Calculated properties

Q: What does HSE06 give for F-decorated O vacancy near the interface of amorphous ZrO2 on amorphous Al2O3 (d_int = 1.8 Å (in a-ZrO2, from interface #1)) (remark: one site in one model; shallow levels aren't counted)?
A: The Fermi-level-independent charge state in the band gap of amorphous ZrO2 is 1 e.